DFT results

low-density amorphous InGaZnO₄ (5.24 g/cm³), O atom (neighbours Ga at 1.81 Å (which has 2 O), Zn at 1.95 Å (4 O), Zn at 1.96 Å (4 O); 2.84 Å from the defect) at an O vacancy holding one H (charge -1; as H on metal; the missing O was bonded to 2 Ga and 1 Zn; nearest metals Ga at 1.7 Å, Ga at 1.8 Å, Zn at 3.1 Å, Zn at 3.3 Å and In at 3.4 Å) by LAK on r²SCAN geometries (remark: such values missed their lab check; a learned potential made the glass; metals trap two of the electrons, and in HSE06 such forms are almost never as stable as charge +1) -> oxygen-17 quadrupolar coupling C_Q -3.87 MHz, asymmetry parameter η of the electric field gradient tensor 0.61